First-principles data

atomic F on the stepped Mo(321) surface (weakest-bound F at 5.4 atoms/nm² (3/cell), most stable site, others still adsorbed) was studied in rev-vdW-DF2, where its largest F-induced displacement of a host atom (all F atoms in the cell combined) equals 0.16 Å and its elastic energy stored in the cell's host lattice by all its fluorine atoms equals 0.37 eV.
Within rev-vdW-DF2, the transition state for diffusion of O into the Cu(100) surface (1.7 O atoms/nm², between its most stable site on the surface and that up to 2.15 Å deep) is found to have a max. host atom displacement of 0.68 Å and a lattice distortion energy of the host of 0.97 eV.